Calculated properties

With HSE06 on r²SCAN geometries, we obtain for a Zn atom (bonded to 4 O at 1.93 to 2.03 Å) (the higher in coupling of 2 such) in InGaZnO4 in the amorphous phase (quenched structure 8, no defects) (remark: such values missed their lab check; a learned potential made the glass) a C_Q (e²qQ/h) of ⁶⁷Zn of 17.0 MHz.